DFT results

Formula & Space group & Case & Theory & Result \\
\hline
tetragonal Ca2LaZn3 & P4/mmm & (101) surface plane, 10.3 Å thick & GGA-PBEsol & density of states within about 0.2 eV of the Fermi level 0.891 states/eV per atom \\
C40 VSi2 & P6222 & (11-20) surface plane, 9.8 Å thick & r²SCAN+D3(BJ) & density of states within about 0.2 eV of the Fermi level 0.608 states/eV per atom \\
Mn4Al3 & - & (001) film, about 10 Å thick ({100} on the underlying cubic axes), with In for the outermost Al & TASK & density of states within about 0.2 eV of the Fermi level 0.545 states/eV per atom; spin polarisation near the Fermi level -26.59 %; largest spin moment on one atom 3.427 μB \\
rhombohedral SrHfP2 & R3m & - & HSE06 & density of states within about 0.2 eV of the Fermi level 0.062 states/eV per atom \\
orthorhombic Ca3LaGe2 & Pmc21 & (110) surface plane, 4.2 Å thick & r²SCAN & density of states within about 0.2 eV of the Fermi level 0.603 states/eV per atom \\
orthorhombic RuCo4Ni3 & Pmm2 & (110) surface plane, 4.1 Å thick & r²SCAN & density of states within about 0.2 eV of the Fermi level 0.853 states/eV per atom; spin polarisation near the Fermi level -56.12 %; largest spin moment on one atom 2.120 μB \\
orthorhombic MgZrNi2 & Amm2 & - & GGA-PBEsol & density of states within about 0.2 eV of the Fermi level 0.694 states/eV per atom; mean Fermi velocity 3.105 10⁵ m/s; shear modulus (Hill average) 37.70 GPa; Young's modulus (Hill average) 101.5 GPa; Poisson's ratio (Hill average) 0.346; longitudinal speed of sound in a polycrystal 5.075 km/s \\
Ta6NbCo6 & R-3m & (10-11) surface, 4.2 Å film & GGA-PBEsol & density of states within about 0.2 eV of the Fermi level 1.247 states/eV per atom; spin polarisation near the Fermi level -1.99 %; largest spin moment on one atom 0.592 μB \\
orthorhombic Y2GeAs & Cmcm & (001) surface plane, 6.0 Å thick & GGA-PBEsol & density of states within about 0.2 eV of the Fermi level 0.666 states/eV per atom \\
orthorhombic DyNiIn2 & Cmcm & - & TM & density of states within about 0.2 eV of the Fermi level 1.189 states/eV per atom; spin polarisation near the Fermi level -58.08 %; largest spin moment on one atom 4.549 μB \\
tetragonal Sc5Ag4Al & P4/mmm & (110) surface plane, 9.6 Å thick & WC & density of states within about 0.2 eV of the Fermi level 1.028 states/eV per atom \\
orthorhombic YScGe2 & Pmc21 & (010) surface plane, 11.1 Å thick & r²SCAN+D3(BJ)-ATM & density of states within about 0.2 eV of the Fermi level 0.645 states/eV per atom \\
cubic InNiSb & F-43m & - & r²SCAN & density of states within about 0.2 eV of the Fermi level 0.338 states/eV per atom; mean Fermi velocity 7.575 10⁵ m/s \\
rhombohedral Pt2NiGe4 & R-3m & (11-20) surface plane, 3.9 Å thick & HSE06 & density of states within about 0.2 eV of the Fermi level 0.459 states/eV per atom \\
trigonal Fe2Si & P-3m1 & (11-20) surface plane, 3.9 Å thick & PBEsol+SOC & density of states within about 0.2 eV of the Fermi level 0.883 states/eV per atom; largest spin moment on one atom 2.013 μB; largest orbital moment on one atom, in size 0.043 μB \\
La2IrGe & - & (100)-oriented film, about 11 Å thick, orientation given in the ordered crystal's axes, with yttrium in place of the outermost lanthanum & r²SCAN & density of states within about 0.2 eV of the Fermi level 0.905 states/eV per atom \\